Simulation summary

We ran SevenNet-0 (machine-learned potential) on Au₁₆PtPd₃U₄ (P4̄3m) and found that its maximum zone-centre vibrational frequency of the computational cell is 227.7 cm⁻¹.
When LiAlSiGeO6 (P2) is calculated with SevenNet-0 (machine-learned potential), the maximum zone-centre vibrational frequency of the computational cell is 1054 cm⁻¹.
We ran DFT-PBEsol on InScN₂ (P3m1) and found that its maximum zone-centre vibrational frequency of the computational cell is 577.2 cm⁻¹.
When BiScSrBaO₆ (R3) is calculated with MACE-MPA-0 (machine-learned potential), the maximum zone-centre vibrational frequency of the computational cell is 672.8 cm⁻¹.
When rock-salt SnSe (Fm-3m) is calculated with DFT-PBEsol, the maximum zone-centre vibrational frequency of the computational cell is 89.40 cm⁻¹.
We ran PET-OMAD-S (machine-learned potential) on Ga₅W₄Ta₂B₃ (C2) and found that its maximum zone-centre vibrational frequency of the computational cell is 835.8 cm⁻¹.
We ran MACE-MPA-0 (machine-learned potential) on OsCo₃V₄ (Im3̄m) and found that its maximum zone-centre vibrational frequency of the computational cell is 255.6 cm⁻¹ and its E_mix (ref. VCo and VOs, both Pm3̄m) is -11.34 meV atom⁻¹.
We ran SevenNet-0 (machine-learned potential) on Ga₂Cd₂Au₇ (C2/m) and found that its maximum zone-centre vibrational frequency of the computational cell is 148.6 cm⁻¹.
We ran PET-OMat-S (machine-learned potential) on KNaPuCl6 (Cm) and found that its maximum zone-centre vibrational frequency of the computational cell is 281.3 cm⁻¹.
When Ge4Sn4SeSTe6 (I4mm) is calculated with PET-OMat-S (machine-learned potential), the maximum zone-centre vibrational frequency of the computational cell is 208.1 cm⁻¹.
When ScK₃H₅F (P1) is calculated with DFT-PBEsol, the maximum zone-centre vibrational frequency of the computational cell is 1340 cm⁻¹.
We ran PET-MAD-S 1.6 (machine-learned potential) on Zr3Pd4As4 (I-42m) and found that its maximum zone-centre vibrational frequency of the computational cell is 230.5 cm⁻¹.
We ran bond-order (force field) on Cd4Te3Se (P-43m) and found that its maximum zone-centre vibrational frequency of the computational cell is 204.4 cm⁻¹ and its E_mix (ref. CdSe and CdTe, both F4̄3m) is 9.449 meV atom⁻¹.
We ran MACE-MPA-0 (machine-learned potential) on Ba2IrCuS4O2 (C2/m) and found that its maximum zone-centre vibrational frequency of the computational cell is 491.2 cm⁻¹.
We ran SevenNet-0 (machine-learned potential) on Al₄Ag₅Ni₃Ti₄ (P4̄3m) and found that its maximum zone-centre vibrational frequency of the computational cell is 335.7 cm⁻¹ and its E_mix (ref. TiAg₂Al and TiNi₂Al, both Fm3̄m) is 84.21 meV atom⁻¹.
When PbSr₂Ba₂Te₅ (Amm2) is calculated with PET-MAD-S 1.6 (machine-learned potential), the maximum zone-centre vibrational frequency of the computational cell is 138.4 cm⁻¹ and the E_mix (ref. Sr₄PbTe₅ and Ba₄PbTe₅, both I4/mmm) is 14.79 meV atom⁻¹.